Computed values

crystal  symmetry  system  theory  remark  calculated band gap [eV]  lab value
rhombohedral sodium lanthanum disulfide (NaLaS₂)  R3̄m  -  LDA  -  2.41  -
cubic thallium monoiodide (TlI)  Pm3̄m  constrained to the CsI lattice  HSE06@PBE  -  2.76  unstrained TlI (Cmcm): band gap 2.8 eV
trigonal C₂PtRb₂  P3̄m1  -  r²SCAN  -  1.23  -
orthorhombic AlGaN₃Y  Imm2  -  HSE06@PBE  -  2.41  -
ClGaTe  -  two-dimensional (2D) nanosheet  HSE  -  3.26  -
GeSc2Te4  I-4m2  -  GGA-PBEsol  doubtful: the gap is so narrow that the bands may be crossed or inverted  0.09  -
In4Se3S  P3m1  -  GW (G0W0@PBE)  -  1.08  -
AsSSbTe₂  -  two-dimensional (2D) nanosheet  PBE+D3(BJ)  doubtful: the k-points may have missed a band edge, or a crossing of bands  0.93  -